Calculated properties

Al-doped rutile TiO2 with 2 Al replacing Ti and 1 O vacancy per 16 formula units, lowest arrangement found, (101) film clamped to the lattice of RuO2, space group P1, the ideal rutile cell's axes by PBEsol (remark: not checked against measurements; the rutile cell can't hold a distortion that may lower it; for one orientation of the dopants) → a-axis lattice constant 4.603 Å, lattice parameter b 4.466 Å, cell length c 2.944 Å, cell volume divided by the number of formula units 30.26 Å^3, largest absolute difference between a cell angle and 90° 1.1 degrees
amorphous TaSi2 (a-TaSi2), melt-quenched by r2SCAN on PBEsol geometries (remark: a learned potential made the glass) → approximate fraction of the projected DOS at the Fermi energy on Ta atoms 79 %, approximate fraction of the projected DOS at the Fermi energy on Si atoms 21 %
diamond cubic Si [Fd-3m], In on Si's site next to a vacancy of Si, net spin 2 μB at charge -1 and 1 μB at charge -2 by HISS (remark: it has rearranged away from the named sites; the spin is unsure; such values missed their lab check) → full width at half maximum of the emission band at 0 K for hole capture at charge -2 0.05 eV
MoO2I2 adsorbed on Si-terminated tetragonal MoSi2(112) by rev-vdW-DF2 (remark: the surface itself rearranges; some starts fell apart, so it may be short-lived) → d_min(Mo–Si), adsorbate Mo to surface Si 2.49 Å, minimum Mo(ads)-Mo(surf) bond distance 3.09 Å, d_min(I–Si), adsorbate I to surface Si 2.62 Å, d_min(O–Si), adsorbate O to surface Si 1.67 Å, d_min(O–Mo), adsorbate O to surface Mo 2.12 Å, longest intra-adsorbate Mo-I bond length 2.93 Å
6.25 cat.% La + 3.12 cat.% Ge co-doped tetragonal Hf0.5Zr0.5O2 (P42/nmc) with compensating O vacancies on 1.56% of O sites, stress-free, one quasi-random Zr15Hf14La2GeO63 cell by r2SCAN+rVV10 → effective coordination number (ECN) of La 7.8, mean bond distance of La to its bonded neighbours 2.428 Å, effective coordination number (ECN) of Hf 6.7, mean bond distance of Hf to its bonded neighbours 2.142 Å, effective coordination number (ECN) of Zr 6.5, mean bond distance of Zr to its bonded neighbours 2.145 Å
free pair of neutral tin and tantalum atoms, lowest electronic state found, spin-unrestricted by scalar-relativistic r2SCAN → ⟨S**2⟩ at r = 0.9 Å 0.77, ⟨S**2⟩ at r = 1 Å 0.75, ⟨S**2⟩ at r = 1.1 Å 0.75, ⟨S**2⟩ at r = 1.2 Å 3.78, ⟨S**2⟩ at r = 1.3 Å 3.79, ⟨S**2⟩ at r = 1.4 Å 3.79
electron-impact cracking of ReI2 gas to ReI⁺ + I + 2e⁻ by B2GP-PLYP-D3(BJ)//ωB97X-D3(BJ) (remark: not checked against measurements) → thermochemical threshold E_th(0 K) 10.92 eV
4-cation-layer free-standing (10-10) slab of hexagonal wurtzite GaN (P63mc), bare by r2SCAN+rVV10 (remark: not checked against measurements) → mean bond length of surface nitrogen with 3 cation neighbours 1.86 Å, average q_Bader of surface N bound to 3 cations -1.54 e, mean bond length of surface nitrogen with 4 cation neighbours 1.94 Å, average q_Bader of surface N bound to 4 cations -1.59 e
α-tantalum hemicarbide, r2SCAN structure by LAK + Boltzmann transport with a constant mean free path (remark: the same calculation in r2SCAN missed its lab check) → apparent Hall density at T = 295 K based on the magnitude of the average R_H 0.507 ×10²² cm⁻³, Hall mobility per nm of mean free path at 295 K 5.82 cm²/(V s)
La2O3 on HfO2 (both amorphous), O atom (bonded to 1 Hf at 1.96 Å and 2 La at 2.42 to 2.44 Å; 1.5 Å into the amorphous La2O3 from the interface) in a stack by HSE06 (remark: one small model of the interface) → IAO atomic charge of oxygen in the electronic ground state -0.73 e
amorphous In-Ga-Zn-O (In:Ga:Zn = 3:1:2), O atom (bonded to 1 Ga and 3 Zn; 3.78 Å from the defect) at interstitial H (charge -1; as H on metal; nearest metals Zn at 1.7 Å, Ga at 1.8 Å, In at 2.6 Å, Ga at 3.2 Å and Zn at 3.2 Å) by LAK on r2SCAN geometries (remark: such values missed their lab check; a learned potential made the glass; usually not the lowest form at this charge) → ¹⁷O quadrupole coupling C_Q (eQV_zz/h) -0.78 MHz
a single Cl adatom on monolayer WSe2 by transition-state theory on PBEsol (remark: the same calculation in r2SCAN+rVV10 missed its lab check on barriers; the prefactor is assumed, and may be tenfold off; only a scale, as the barrier is under 3 kT) → adatom hop rate per path along the easy diffusion direction at 25 °C 8.9e+11 s⁻¹, adatom hop rate per path along the easy diffusion direction at 100 °C 1.6e+12 s⁻¹, adatom hop rate per path along the easy diffusion direction at 250 °C 3.6e+12 s⁻¹, adatom hop rate per path along the easy diffusion direction at 400 °C 5.9e+12 s⁻¹
RhCl(PF3)2* + Al* → Rh(PF3)2* + AlCl* on Rh(111) by RPBE//rev-vdW-DF2 (remark: the top lies below the separated reactants or products) → transition-state energy relative to the separately adsorbed reactants -0.14 eV
rutile TiO2 codoped with 2 La_Ti and 2 F_O per 8 f.u., lowest arrangement found, stress-free, space group P1, the ideal rutile cell's axes a ≤ b, single domain at 0 K and fixed strain by r2SCAN+rVV10 with PBEsol's Born charges and ε∞ (remark: this method missed its lab check; the rutile cell is partly reconstructed; undoped rutile TiO2 comes out much too soft) → secant permittivity along c between ±1 MV/cm 47.4, ΔP_c at 1 MV/cm (E ∥ c, stiffer sense) 3.92 μC cm⁻², stored energy density at 1 MV/cm along c (stiffer field polarity) 1.93 J/cm³, polarization change ΔP from 0 to 1 MV/cm along the softer of the ±c directions 4.29 μC cm⁻², c-axis energy storage density (ESD) at 1 MV/cm for the softer polarity 2.17 J/cm³
hydrolytic cleavage by H3O⁺(aq) of the Si–O bond in Si(NH2)(OH)2-OSiH3 (a molecular model of SiO_xN_y), 3 further explicit waters, etchant at 1 mol/L, associative path by ωB97M-V/SMD//B3LYP-D4 (remark: this method missed its lab check) → ΔG(separated reactants → reactant complex) at 25 °C -5.0 kJ/mol, Gibbs energy of activation Δ‡G for TS1 measured from the isolated reactants (formation of the Si-O bond, 25 °C) 0.6 kJ/mol, Gibbs energy change from the separated reactants to the first intermediate (adduct) at 25 °C -8.2 kJ/mol, ΔG(separated reactants → adduct Int2) at 25 °C 6.3 kJ/mol, TS3 free energy referenced to the free reactants (H transfer, 25 °C) 18.9 kJ/mol, Gibbs energy ΔG at 25 °C of the third intermediate (an adduct) referenced to infinitely separated reactants 9.2 kJ/mol
the gas-phase dissociation GeFCl3 → GeCl3 + F by r2SCAN-D4//ωB97X-D3(BJ) (remark: not checked against measurements) → bond dissociation energy (BDE) at 0 K 4.99 eV
gas-phase reaction GaH2(OMe) → GaH3 + HCHO by ωB97M-V//PBE0-D3(BJ) (remark: not checked against measurements; the saddle lies below the separated products) → one-step activation enthalpy at 298 K 142.0 kJ/mol, single-step Gibbs free energy barrier at 298 K and 1 bar 143 kJ/mol, single-step Gibbs free energy barrier at 500 K and 1 bar 144 kJ/mol, single-step Gibbs free energy barrier at 700 K and 1 bar 145 kJ/mol
Ir(acac)3* + O* → Ir(CH3C(O)CC(CH3)O)(acac)2* + OH* on Ir(111), acac: acetylacetonate by rev-vdW-DF2 (remark: this method puts whole depositions too far uphill) → Δ_rE for separately adsorbed species -0.65 eV
amorphous Ga-Zn-O with Ga:Zn = 2:1, O atom (neighbours Ga at 1.77 Å (which has 3 O), Zn at 1.96 Å (5 O), Zn at 1.99 Å (4 O); 2.62 Å from the defect) at an O vacancy holding two H (charge +1; as two H on metals; the missing O was bonded to 2 Ga and 1 Zn; nearest metals Zn at 1.8 Å, Ga at 1.9 Å, Ga at 2.2 Å, Ga at 3.0 Å and Ga at 3.3 Å) by HSE06 on r2SCAN geometries (remark: a learned potential made the glass; the structure isn't a minimum in HSE06; this form is never the stable one in HSE06) → N_s↑ − N_s↓ in the atom's PAW sphere 0.002 electrons, p-projected spin density integrated over the atomic PAW sphere 0.075 electrons
hexagonal boron nitride, complex formed by a nitrogen-on-boron antisite and a hydrogen interstitial defect, at the measured lattice, charge +1, C3v symmetry, atom: the defect's H, with 1 N as neighbours by r2SCAN → largest eigenvalue of the on-site force-constant matrix (all other atoms held fixed) 28.8 eV/Å², middle eigenvalue of the on-site force-constant matrix with all other atoms held fixed 7.97 eV/Å², smallest eigenvalue of the on-site force-constant matrix with all other atoms held fixed 7.96 eV/Å², harmonic zero-point energy difference (H minus D) 101 meV
a-InGaZnO4 (cooling rate 3 K/ps), In atom (bonded to 6 O; 3.39 Å from the defect) at an O vacancy holding two H (charge +2; as one H on metal and a hydroxyl; the missing O was bonded to 1 In, 1 Ga and 2 Zn; nearest metals Ga at 1.9 Å, Zn at 2.1 Å, Zn at 2.5 Å, In at 2.6 Å and Ga at 3.5 Å) by HSE06 on r2SCAN geometries (remark: such values missed their lab check, which had only other elements; a learned potential made the glass; includes a lasting rearrangement of the glass) → C_Q(¹¹⁵In) 257 MHz
reaction Si(SiH3)(OH)F-SiH3 + HF (Si-Si cleavage, aqueous, Si cluster model), 3 further explicit waters, etchant at 1 mol/L, associative path by r2SCAN-D4/SMD//B3LYP-D4 (remark: this method missed its lab check) → ΔG(separated reactants → reactant complex) at 25 °C 14.7 kJ/mol, first transition-state Gibbs energy referenced to infinitely separated reactants (silicon–fluorine bond formation and 2 hydrogen transfers, 25 °C) 27.4 kJ/mol, Gibbs energy change from the separated reactants to the first intermediate (adduct) at 25 °C 20.9 kJ/mol, G(TS2) − G(separated reactants) for the Si–Si bond-breaking step at 25 °C 69.7 kJ/mol, free energy of intermediate 2, with the bond cleaved and a new group on the centre, relative to the isolated reactants at 25 °C 50.4 kJ/mol, Gibbs free energy change from the separated reactants to the product complex at 25 °C -102.7 kJ/mol
amorphous In-Zn-O with In:Zn = 1:2, In atom (neighbours O at 2.08, 2.08, 2.15, 2.18 and 2.23 Å; nearest metal Zn at 3.10 Å; 4.15 Å from the defect) at an O vacancy (charge +1; the missing O was bonded to 2 In and 2 Zn; nearest metals In at 1.7 Å, Zn at 2.2 Å, Zn at 2.5 Å, In at 2.6 Å and Zn at 2.9 Å) by r2SCAN (remark: not checked against measurements; a learned potential made the glass; it may ionize in a larger cell; this method's Ga and In couplings were 30 to 70% too small in two measured radicals; the isotropic part lacks core polarization; this form is never the stable one in HSE06) → ¹¹⁵In isotropic hyperfine coupling constant 57.3 MHz, ¹¹⁵In A-tensor principal value (smallest by absolute value) 54.8 MHz, ¹¹⁵In hyperfine interaction along the principal axis of second-strongest coupling 55.7 MHz, A_max(¹¹⁵In) (hyperfine principal value of largest magnitude) 61.5 MHz
c-boron arsenide, silicon-on-arsenic substitution, charge -1, atom: B with 1 Si at 2.03 Å and 3 As at 2.07 Å, 2.0 Å from the defect by r2SCAN ΔSCF (remark: such values missed their lab check, which had only other elements) → B 1s core-level binding energy shift from the defect-free crystal -1.11 eV, initial-state contribution to the B 1s core-level shift relative to the perfect crystal -1.18 eV, screening contribution to the B 1s binding-energy shift with respect to the pristine crystal 0.07 eV
an isolated pair of neutral Sr and Te atoms, lowest electronic state found, relative to the separate atoms by scalar-relativistic MP2 (remark: not checked against measurements) → interatomic potential at 2.6 Å -2.344 eV
WC [P-6m2], free-standing 1.85 nm thick (0001) film, 13 atomic layers, both faces W-terminated, 300 K, current along [1-100] by r2SCAN (remark: not checked against measurements) → ballistic electrical conductance per unit transverse length 7.82 G₀/nm, area-normalized ballistic conductance 0.328 ×10¹⁵ S/m², bulk-normalized ballistic conductance per area 1.24, bulk-normalized conductivity (CRTA, same τ as bulk) 1.25
wet-etch step in which aqueous F⁻ breaks the Ge-Si bond of the SiGe cluster model Ge(OH)2F-SiH3, 3 further explicit waters, etchant at 1 mol/L, associative path by LC-ωPBE-D3(BJ)/SMD//B3LYP-D4 (remark: this method missed its lab check; in ωB97M-V/SMD it lies below a neighboring minimum, so is no barrier from that side) → Gibbs energy of activation Δ‡G for TS1 measured from the isolated reactants (formation of the Ge-F bond, 25 °C) 17.1 kJ/mol, TS3 free energy referenced to the free reactants (H transfer, 25 °C) 163.6 kJ/mol
the reaction Mo(NH3)F5* → Mo(NH2)F5* + H* on Mo/N-terminated β-Mo2N(001) by r2SCAN+rVV10//rev-vdW-DF2 (remark: this method puts whole depositions too far uphill; may include the slab's own magnetism) → Δ_rE for separately adsorbed species -0.23 eV
gas-phase dissociative ionization e⁻ + SnCl4(NCMe) → SnCl3(NCMe)⁺ + Cl + 2 e⁻, NCMe: acetonitrile by PBE0-D3(BJ)//ωB97X-D3(BJ) (remark: not checked against measurements) → thermochemical threshold E_th(0 K) 10.09 eV
reaction Ta(Cp)* → Ta(cyclo[CCHCHCHCH])* + H* on Al-terminated Al3Ta(110) by harmonic transition-state theory on r2SCAN+rVV10//rev-vdW-DF2 (remark: the same calculation in rev-vdW-DF2 missed its lab check on barriers) → decadic logarithm of the forward rate coefficient in s⁻¹ at 200 °C -6.0, decadic logarithm of the forward rate coefficient in s⁻¹ at 300 °C -2.8, decadic logarithm of the forward rate coefficient in s⁻¹ at 400 °C -0.5, log10(k_rev/s⁻¹) at 300 °C, per site at unit coverages 5.0
Si27C18O45H54 model of organosilicate glass (SiCOH) with a methyl-to-silicon ratio of 2:3, one CH4 molecule, at one cell's lowest site, centred 2.85 Å from the nearest atom of the undisturbed glass, closest contact H to H 2.64 Å by rev-vdW-DF2 on r2SCAN+rVV10 geometries (remark: not checked against measurements; the glass is a bond-switching model) → energy of solution from the gas phase (negative if energetically favourable) -0.24 eV
hafnium monosilicide (HfSi) [Pnma, no. 62], (110) facet, outer planes as cut: Si/Hf/Hf/Si at depths of 0.0/0.4/0.9/1.4 Å, axes: 6.9 × 3.8 × 5.2 Å by r2SCAN+rVV10//rev-vdW-DF2 (remark: not checked against measurements) → work function φ 4.09 eV